Computed values

PET-OMAD-S (machine-learned potential) gives a sheet of MgAl2H8 (+1.5% biaxial strain in its plane) an elastic strain energy of 1.171 meV/atom and a mean normal membrane stress (tension positive) of 0.500 N/m.
PET-MAD-S 1.6 (machine-learned potential) gives TaVSi₄ (P2, no. 3) (+3% biaxial strain in the (001) plane) an elastic strain energy of 30.35 meV/atom and a mean in-plane stress (negative in compression) of 11.38 GPa.
PET-OMat-S (machine-learned potential) gives GaInAsSb (Pmm2) (+4.5% shear strain between [100] and [010]) an elastic strain energy of 3.299 meV/atom and a shearing stress of 0.776 GPa.
rigid-ion Morse (force field) predicts that MgZn₄O₅ (I4̄m2, no. 119) (-4.5% biaxial strain in the (100) plane) has an elastic strain energy of 28.80 meV/atom and a mean in-plane stress (negative in compression) of -8.132 GPa.
MEAM (force field) predicts that Fe₃Co (Cmmm, no. 65) (+0.75% uniaxial strain along [001]) has an elastic strain energy of 0.453 meV/atom and a uniaxial stress (tension positive) of 1.658 GPa.
SevenNet-0 (machine-learned potential) gives Ni₂GeSi (P2₁/m, no. 11) (+1% biaxial strain in the (001) plane) an elastic strain energy of 1.034 meV/atom and a mean in-plane stress (negative in compression) of 1.272 GPa.
rigid-ion Morse (force field) gives BST50 (Fm3̄m, no. 225) (+2.4% biaxial strain in the (110) plane) an elastic strain energy of 14.85 meV/atom and a mean in-plane stress (negative in compression) of 7.662 GPa.
DFT-PBEsol predicts that a 2D form of Hg₃AsSe₄I (+1% biaxial strain in its plane) has an elastic strain energy of 0.938 meV/atom and a mean normal membrane stress (tension positive) of 0.284 N/m.